DFT results

PbCu$_{2}$Er$_{2}$ in P4/mbm / r²SCAN, for the best-conducting or the mean polarisation (remark: above a zero of ε1 at 2.70 eV that is too damped to count) / energy of the lowest-lying plasmon mode for the most conducting or the mean polarization: 13.76 eV
ScHf3N4 in Pm-3m / Ziman's formula (on r²SCAN's electron-phonon coupling, with PBEsol's spin-orbit correction) / phonon-limited temperature coefficient of resistivity α (300 K): 0.430 % per K
ordered CdSe$_{0.2}$S$_{0.8}$ in R3m / HSE / heat of formation: -0.8 eV/atom
Mg2MnPd6 in P42/mnm / r²SCAN / computed band-gap energy: 0.0 eV